1. Al2PdCuTi2 [C2/m], with the lattice vectors of Zr2CuPdAl2: HISS calculated band gap 0.0 eV